r2SCAN meta-GGA gives a neutral Al_i center in Ga6AlP3As4 (space group Cm, No. 8) (cell size N_atoms = 42) (remark: doubtful: a label or description may not fit the structure that was computed) a largest shift of a host atom of 2.503 Å.
r2SCAN meta-GGA gives a neutral H_i center in In2Ga4P3As3 (space group P-4m2, No. 115) (cell size N_atoms = 24) a largest shift of a host atom of 0.477 Å.
DFT (PBEsol) gives a neutral H_i center in scandium fluoride (space group R-3c, No. 167) (cell size N_atoms = 32) a largest shift of a host atom of 0.048 Å.
r2SCAN meta-GGA gives a neutral Mn_Co center in Mn3Co4Al (space group I4/mmm, No. 139) (cell size N_atoms = 32) a largest shift of a host atom of 0.080 Å.